Simulation summary

Calculations on adsorbed Au cluster of size n = 6 on Mo(110) (most favorable adsorption geometry found, cluster unreacted with the surface) with DFT-PBEsol (remark: the same calculation in r2SCAN+rVV10 missed its lab check; a larger cell may hold a lower, longer shape) yield an energy to split into adsorbed clusters of 4 and 2 atoms of 0.32 eV.
With r2SCAN+rVV10, we obtain for adsorbed Bi cluster of size n = 6 on W(110) (most favorable adsorption geometry found, cluster unreacted with the surface) (remark: this method missed its lab check; a larger cell may hold a lower, longer shape) an energy to split into adsorbed clusters of 4 and 2 atoms of 0.33 eV.
With r2SCAN+rVV10, we obtain for a 6-atom Ru cluster on monolayer 1T-HfS2 (lowest form found, unreacted with the surface) (remark: this method missed its lab check; a much lower form may have been missed; a larger cell may hold a lower, longer shape; rests on an intact structure that is metastable against reacting with the surface; the flat form isn't level) an energy to split into adsorbed clusters of 4 and 2 atoms of 0.23 eV.
With DFT-PBEsol, we obtain for a 6-atom Pt cluster on bare β-Mo2N(001) (lowest form found, unreacted with the surface) (remark: the same calculation in r2SCAN+rVV10 missed its lab check; rests on an intact structure that is metastable against reacting with the surface) an energy to split into adsorbed clusters of 4 and 2 atoms of 1.84 eV and an energy to split into adsorbed clusters of 3 and 3 atoms of 1.02 eV.
Calculations on a 6-atom Cu cluster on Ru(0001), with a full layer of H in fcc hollows (lowest form found, unreacted with the surface) with r2SCAN+rVV10 (remark: this method missed its lab check; rests on an intact structure that is metastable against reacting with the surface) yield an energy to split into adsorbed clusters of 4 and 2 atoms of 0.96 eV.
With r2SCAN+rVV10, we obtain for an adsorbed ruthenium cluster of 6 atoms on single-layer MoSe$_{2}$ (most favorable adsorption geometry found, cluster unreacted with the surface) (remark: this method missed its lab check; rests on an intact structure that is metastable against reacting with the surface; the program warned about an electronic state; its magnetic state differs between methods) an energy to split into adsorbed clusters of 4 and 2 atoms of 3.66 eV.
With HSE06+D3(BJ)//r2SCAN+rVV10, we obtain for a 6-atom Ta cluster on monolayer MoS2 (lowest form found, unreacted with the surface) (remark: the same calculation in r2SCAN+rVV10 missed its lab check; a much lower form may have been missed; rests on an intact structure that is metastable against reacting with the surface; the program warned about an electronic state) an energy to split into adsorbed clusters of 4 and 2 atoms of 5.01 eV.
Calculations on a 6-atom Ta cluster on monolayer WS2 (lowest form found, unreacted with the surface) with rev-vdW-DF2 (remark: the same calculation in r2SCAN+rVV10 missed its lab check; a much lower form may have been missed; rests on an intact structure that is metastable against reacting with the surface) yield an energy to split into adsorbed clusters of 4 and 2 atoms of 6.15 eV.